Relaxed structures from a DFT study of the reaction C2H5* + H* → C2H6(g) (recombinative desorption) at two neighbouring top atoms (Al-C2H5 and Al-H) on otherwise H-covered AlN(0001)

They can include metastable forms and reference structures, such as a clean host or a free molecule. Learned potentials proposed many of the starting structures, and made any amorphous part.

A slab (Al48B3F9H16N48), relaxed in r2SCAN+rVV10 with the first 45 atoms held:
124
Lattice="10.7519 0 0 -5.3759 9.3114 0 0 0 27.5" pbc="T T F"
F 3.006 1.156 6
F 8.248 2.026 6
F -0.502 3.026 6
F -2.37 4.259 6
F 2.872 5.129 6
F 4.874 6.13 6
F 3.006 7.363 6
F -2.504 8.233 6
F -0.502 9.234 6
B 3.584 0 6.457
B -1.792 3.104 6.457
B 3.584 6.208 6.457
H 8.96 0 6.987
H 0.896 1.552 6.987
H 6.272 1.552 6.987
H 3.584 3.104 6.987
H 0.896 4.656 6.987
H 6.272 4.656 6.987
H -1.792 6.208 6.987
H -4.48 7.76 6.987
H 0.896 7.76 6.987
N 3.584 0 7.997
N 8.96 0 7.997
N 0.896 1.552 7.997
N 6.272 1.552 7.997
N -1.792 3.104 7.997
N 3.584 3.104 7.997
N 0.896 4.656 7.997
N 6.272 4.656 7.997
N -1.792 6.208 7.997
N 3.584 6.208 7.997
N -4.48 7.76 7.997
N 0.896 7.76 7.997
Al 1.792 0 8.585
Al 7.168 0 8.585
Al -0.896 1.552 8.585
Al 4.48 1.552 8.585
Al 1.792 3.104 8.585
Al 7.168 3.104 8.585
Al -0.896 4.656 8.585
Al 4.48 4.656 8.585
Al -3.584 6.208 8.585
Al 1.792 6.208 8.585
Al -0.896 7.76 8.585
Al 4.48 7.76 8.585
N 9.854 1.548 10.473
N 4.489 1.558 10.465
N 1.79 3.107 10.458
N 7.168 3.108 10.478
N -0.902 4.662 10.477
N 4.485 4.656 10.473
N 1.789 6.216 10.477
N 7.169 6.202 10.463
N -0.89 7.75 10.464
N 4.476 7.761 10.478
N -3.593 9.306 10.465
N 1.796 9.308 10.463
Al 8.962 0.001 11.103
Al 0.892 1.548 11.075
Al 6.282 1.551 11.084
Al -1.788 3.102 11.1
Al 3.59 3.105 11.075
Al 0.889 4.667 11.074
Al 6.27 4.654 11.103
Al -1.793 6.217 11.106
Al 3.584 6.204 11.1
Al 6.268 7.75 11.084
Al 0.888 7.765 11.106
Al -1.788 9.305 11.062
N 0.902 1.549 12.941
N 6.295 1.547 12.949
N 3.584 3.098 12.941
N 0.884 4.676 12.937
N 6.265 7.737 12.949
N -1.79 9.309 12.938
N 8.972 0.004 12.987
N -1.777 3.099 13.025
N 6.262 4.647 12.987
N -1.799 6.23 12.988
N 3.581 6.192 13.025
N 0.88 7.777 12.988
Al 4.497 1.543 13.529
Al 1.783 3.12 13.526
Al -3.585 9.292 13.529
Al 7.176 0.004 13.627
Al -0.85 1.526 13.613
Al 7.149 3.096 13.59
Al 4.48 4.603 13.613
Al -0.886 4.698 13.58
Al 1.751 6.22 13.58
Al 7.16 6.202 13.627
Al -0.912 7.788 13.649
Al 4.496 7.772 13.59
N 4.537 1.557 15.377
N 1.761 3.158 15.364
N -3.617 9.265 15.377
N 7.201 0.011 15.486
N 7.187 3.103 15.485
N -0.896 4.698 15.472
N 1.755 6.228 15.472
N 7.142 6.185 15.486
N 4.471 7.742 15.485
N -0.802 1.558 15.558
N 4.428 4.577 15.558
N -0.94 7.836 15.555
Al -1.759 3.118 15.761
Al 3.556 6.186 15.761
Al 3.507 0.133 16.049
Al 6.284 1.539 16.14
Al 1.091 1.557 16.1
Al 3.482 2.937 16.1
Al 0.894 4.66 16.131
Al 6.277 7.742 16.14
Al 6.27 4.646 16.201
Al -1.828 6.243 16.193
Al 0.884 7.808 16.193
Al 3.593 9.308 16.201
H 6.171 1.574 17.722
H 0.966 4.534 17.713
H -4.449 7.858 17.722
H 9.013 0.017 17.783
H 6.231 4.618 17.783
H -1.815 6.146 17.772
H 0.961 7.749 17.772

A slab (Al48B3F9H16N48), relaxed in r2SCAN+rVV10 with the first 45 atoms held:
124
Lattice="10.7519 0 0 -5.3759 9.3114 0 0 0 27.5" pbc="T T F"
F 3.006 1.156 6
F 8.248 2.026 6
F -0.502 3.026 6
F -2.37 4.259 6
F 2.872 5.129 6
F 4.874 6.13 6
F 3.006 7.363 6
F -2.504 8.233 6
F -0.502 9.234 6
B 3.584 0 6.457
B -1.792 3.104 6.457
B 3.584 6.208 6.457
H 8.96 0 6.987
H 0.896 1.552 6.987
H 6.272 1.552 6.987
H 3.584 3.104 6.987
H 0.896 4.656 6.987
H 6.272 4.656 6.987
H -1.792 6.208 6.987
H -4.48 7.76 6.987
H 0.896 7.76 6.987
N 3.584 0 7.997
N 8.96 0 7.997
N 0.896 1.552 7.997
N 6.272 1.552 7.997
N -1.792 3.104 7.997
N 3.584 3.104 7.997
N 0.896 4.656 7.997
N 6.272 4.656 7.997
N -1.792 6.208 7.997
N 3.584 6.208 7.997
N -4.48 7.76 7.997
N 0.896 7.76 7.997
Al 1.792 0 8.585
Al 7.168 0 8.585
Al -0.896 1.552 8.585
Al 4.48 1.552 8.585
Al 1.792 3.104 8.585
Al 7.168 3.104 8.585
Al -0.896 4.656 8.585
Al 4.48 4.656 8.585
Al -3.584 6.208 8.585
Al 1.792 6.208 8.585
Al -0.896 7.76 8.585
Al 4.48 7.76 8.585
N 9.855 1.548 10.473
N 4.488 1.557 10.466
N 1.791 3.106 10.458
N 7.167 3.107 10.477
N -0.9 4.662 10.476
N 4.484 4.655 10.473
N 1.789 6.214 10.476
N 7.169 6.203 10.463
N -0.891 7.751 10.465
N 4.477 7.762 10.477
N -3.593 9.307 10.466
N 1.795 9.308 10.463
Al 8.962 0.001 11.1
Al 0.893 1.548 11.078
Al 6.28 1.551 11.085
Al -1.789 3.102 11.098
Al 3.588 3.104 11.078
Al 0.891 4.664 11.077
Al 6.271 4.655 11.1
Al -1.792 6.216 11.103
Al 3.584 6.205 11.098
Al 0.89 7.764 11.103
Al 6.269 7.752 11.085
Al -1.789 9.306 11.066
N 0.901 1.55 12.946
N 3.583 3.098 12.946
N 0.887 4.671 12.943
N -1.791 9.309 12.947
N 8.969 0.003 12.982
N 6.29 1.547 12.952
N -1.78 3.1 13.019
N 6.265 4.649 12.982
N -1.798 6.226 12.983
N 3.581 6.196 13.019
N 6.267 7.742 12.952
N 0.883 7.774 12.983
Al 4.494 1.548 13.54
Al 1.785 3.115 13.546
Al -3.588 9.297 13.541
Al 7.175 0.003 13.624
Al -0.857 1.527 13.605
Al 7.148 3.097 13.587
Al 4.482 4.61 13.605
Al -0.885 4.693 13.579
Al 1.754 6.217 13.579
Al 7.162 6.204 13.624
Al -0.907 7.779 13.634
Al 4.496 7.774 13.587
N 4.525 1.558 15.397
N 1.768 3.145 15.387
N -3.611 9.276 15.398
N 7.194 0.009 15.482
N -0.824 1.554 15.537
N 7.18 3.104 15.482
N 4.442 4.594 15.537
N -0.894 4.691 15.471
N 1.76 6.224 15.471
N 7.147 6.19 15.482
N 4.474 7.748 15.481
N -0.93 7.819 15.538
Al -1.766 3.115 15.758
Al 3.561 6.191 15.758
Al 3.527 0.099 15.994
Al 6.285 1.539 16.148
Al 1.047 1.56 16.129
Al 3.501 2.977 16.128
Al 0.897 4.654 16.141
Al 6.277 7.742 16.149
Al 6.272 4.652 16.195
Al -1.825 6.233 16.189
Al 0.89 7.801 16.189
Al 3.587 9.309 16.195
H 6.2 1.568 17.73
H 0.948 4.563 17.724
H -4.456 7.831 17.73
H 9.007 0.018 17.777
H 6.235 4.623 17.777
H -1.812 6.159 17.768
H 0.947 7.752 17.768
